formula, space group, functional, result
MgCuSi, "C2/m, No. 12", r²SCAN, states at the Fermi level per eV per atom of its element (Cu 3d) 0.074; states at the Fermi level per eV per atom of its element (Si 3p) 0.35
Ag4ZnAl3, I4/mmm, r²SCAN, states at the Fermi level per eV per atom of its element (Ag 4d) 0.067; states at the Fermi level per eV per atom of its element (Zn 3d) 0.008; states at the Fermi level per eV per atom of its element (Al 3p) 0.32